{"formula": "cubic cobalt aluminide", "sg": "Pm-3m", "case": "fully relaxed (110)[001] shear deformation", "xc": "DFT (r2SCAN)", "remark": "not checked against measurements; run without spin, though a magnetic state lies lower at the highest stress", "γ_eng at τ_peak [%]": 28}